Calculated properties

Q: What does r2SCAN on r2SCAN+rVV10 geometries give for a Mo atom (in F4Mo; bonded to 4 F, and to 3 O of the surface) of reacted MoF6 (split into F4Mo (on Al and O) and 2 × F (on Al)) on bare α-Al2O3(0001) (coverage 0.73 per nm²) (remark: other products may be lower; less sure, as electrons probably drifted into a level that the hole pulls down)?
A: The atoms-in-molecules (AIM) charge on Mo with the core vacancy present and its charge counted is 2.62 e and the change in adsorbate Bader electron population from the ground state to the core-hole state (overestimates electron transfer) is 0.89.

Task: estimate the RPBE ΔSCF on r2SCAN+rVV10 geometries result for an Al atom (bonded to O and 2 C, and to Ni of the surface) of intact adsorbed AlMe2(OiPr) on bare NiAl(110) (coverage 1.08 per nm²) (remark: its lab check passed, but had no case like this; its calibration, in a metal, may not carry over).
Answer: Al 2p3/2 core-level binding energy (CLBE, Fermi-level reference, aligned to one measured peak) 72.49 eV

Task: estimate the rev-vdW-DF2 result for SiBr3* → SiBr2* + Br* on the Si-terminated tetragonal WSi2(112) surface (remark: the saddle has no imaginary mode on a rigid slab; the saddle is mainly another motion than the bond's breaking).
Answer: stretched Si-Br bond length in the TS geometry (bond breaking) 2.42 Å, q_ads(TS), net Bader charge -0.42 e and ΔE_ZPE‡ for the forward reaction -0.02 eV

Q: What does PBEsol on r2SCAN+rVV10 geometries give for bulk wurtzite Al0.67Sc0.33N (ordered alloy with zigzag chains of the rarer cation, at +2% biaxial strain in its (0001) plane) (remark: not checked against measurements)?
A: The optical permittivity normal to (0001) is 5.82.

Task: estimate the rev-vdW-DF2 result for SiHMe3 adsorbed on bare Mo(110) (coverage 0.89 per nm², intact) (remark: the same calculation in r2SCAN+rVV10 missed its lab check; at best metastable, as a reacted form is lower in r2SCAN+rVV10).
Answer: ΔE_ads (negative means binding) -0.42 eV

Q: What does r2SCAN give for Er-doped tetragonal (P42/nmc) Hf0.5Zr0.5O2 with Er on 6.25% of cation sites and compensating vacancies on 1.56% of O sites (clamped to the polar phase's (111) plane at 0% biaxial strain, in its own lowest orientation, one quasi-random Hf15Zr15Er2O63 cell) (remark: not checked against measurements; 4f levels left out)?
A: The theoretical E_g (counting any defect levels) is 4.7 eV.

Task: estimate the r2SCAN+rVV10 result for one K atom on free-standing monolayer 1H-WSe2 with two neighbouring Se vacancies in the upper face (at the transition state for passing through).
Answer: height relative to the layer mid-plane (negative below) -1.18 Å, net Bader charge of K 0.65 e, local magnetic moment on the K atom from Hirshfeld partitioning 0.04 μB, net spin moment 1 μB, closest K–Se distance 2.63 Å and closest K–W distance 2.72 Å

Task: estimate the B3LYP-D4/C-PCM result for aqueous Ge-O scission with H2SO4 as the etching species (Ge(OH)3-OSiH3 cluster for SiGe oxide) (3 further explicit waters, etchant at 1 mol/L, its parts already together, associative path) (remark: this method missed its lab check).
Answer: G(top) − G(bottom) at 25 °C for the two points that set the ωB97M-V barrier 32.0 kJ/mol